Compound	System	Theory	Remark	Mo-H bond length in the transition state (breaking bond) [Å]	TS imaginary mode frequency with a frozen slab (absolute value) [cm-1]	net QTAIM charge on the adsorbate in the transition state [e]	ZPE(TS) − ZPE(reactant state) [eV]
the reaction MoH2Cp2* → MoHCp2* + H* on Si-terminated tetragonal MoSi2(112) precovered with 6.1 Cl per nm²	1.65 nm² cell	rev-vdW-DF2	the surface itself rearranges; the layer rearranges into a higher form than its reference, and a lower one may exist; the search may have missed a lower arrangement of the layer; may include a further rebuilding of the surface; getting through the layer probably has a higher barrier	2.21	633	0.39	-0.08